| Formula | System | Functional | Remark | Result |
|---|---|---|---|---|
| two-atom system of uncharged Zn and Bi in free space | lowest electronic state found, relative to the separate atoms | scalar-relativistic LDA | not checked against measurements | two-body interaction energy at 0.35 Å separation 8651.7 eV; two-body interaction energy at 0.4 Å separation 5959.7 eV; two-body interaction energy at 0.45 Å separation 4220.8 eV; two-body interaction energy at 0.5 Å separation 3021.6 eV; two-body interaction energy at 0.6 Å separation 1596.2 eV; two-body interaction energy at 0.7 Å separation 903.3 eV |
| two-atom system of uncharged Li and Re in free space | lowest electronic state found, relative to the separate atoms | scalar-relativistic ωB97M-V | not checked against measurements; lacks spin-orbit coupling, which matters here | two-body interaction energy at 1.3 Å separation 8.312 eV; two-body interaction energy at 1.4 Å separation 6.045 eV; two-body interaction energy at 1.5 Å separation 4.628 eV; two-body interaction energy at 1.6 Å separation 3.185 eV; two-body interaction energy at 1.8 Å separation 1.313 eV; two-body interaction energy at 2 Å separation 0.309 eV |